GFN1-xTB (tight binding) run on W4S7Te [#156] (remark: doubtful) finished: direction-averaged hole mass mh (harmonic mean) = 0.955 m₀